r2SCAN+rVV10 predicts that the reaction Sr-O + H2 → Sr-H + H-O of one molecule with one Sr-O bond in SrTiO3 with an amorphous structure (one 2.47 Å Sr–O bond selected for low product energy, attacked Sr with 8 O neighbours, leaving O with 1 Ti and 2 Sr neighbours at 102° and 117° to the bond) (remark: this method missed its lab check on reaction energies; a learned potential made the glass; other bonds change too; the search is unsure in glasses with a metal; reducing the cations instead may be far more favourable; the attacked bond doesn't fully break) has a ΔGr (T = 25 °C, pi = 1 bar for every gas) of 0.61 eV, a ΔGr (T = 400 °C, pi = 1 bar for every gas) of 1.10 eV and a ΔGr (T = 900 °C, pi = 1 bar for every gas) of 1.75 eV.

r2SCAN+rVV10 gives the reaction Si-O + HBr → Si-Br + H-O of one molecule with one Si-O bond in Hf2Si2O5N2 with an amorphous structure (a single 1.61 Å bond, picked for its low TS energy, between the attacked Si (bound to 3 O, 1 N) and the leaving O (bound to 2 Si, bond angle 176°)) (remark: this method missed its lab check on reaction energies; a learned potential made the glass; other bonds change too; the search is unsure in glasses with a metal; the attacked bond doesn't fully break) a ΔGr (T = 25 °C, pi = 1 bar for every gas) of 1.57 eV, a ΔGr (T = 400 °C, pi = 1 bar for every gas) of 2.16 eV and a ΔGr (T = 900 °C, pi = 1 bar for every gas) of 2.93 eV.

r2SCAN+rVV10 gives the reaction In-O + NH3 → In-NH2 + H-O of one molecule with one In-O bond in InGaZnO4 with an amorphous structure (bond length 2.13 Å (representative site), attacked In bonded to 5 O, leaving O bonded to 1 Ga, 2 Zn and 1 In, angles to the bond 110°, 114° and 116°) (remark: this method missed its lab check on reaction energies; a learned potential made the glass; other bonds change too; the search is unsure in glasses with a metal) a ΔGr (T = 25 °C, pi = 1 bar for every gas) of 2.09 eV, a ΔGr (T = 400 °C, pi = 1 bar for every gas) of 2.74 eV and a ΔGr (T = 900 °C, pi = 1 bar for every gas) of 3.56 eV.

r2SCAN+rVV10 predicts that the reaction Si-H + CH3OH → Si-OCH3 + H2 of one molecule with one Si-H bond in hydrogenated amorphous silicon, with 10% H (modelled as H12Si108) (at one 1.5 Å bond picked for a low transition state, with the attacked Si bonded to H at 1.50, Si at 2.35, Si at 2.45 and Si at 2.49 Å, and the leaving H to 1 Si) (remark: this method missed its lab check on reaction energies; a learned potential made the glass; some cells of the glass have a lower form; counted from a lower form of the glass) has a G(products) − G(reactants) at 25 °C with the by-product in the gas phase and each gas at 1 bar of -0.72 eV, a G(products) − G(reactants) at 400 °C with the by-product in the gas phase and each gas at 1 bar of -0.51 eV and a G(products) − G(reactants) at 900 °C with the by-product in the gas phase and each gas at 1 bar of -0.29 eV.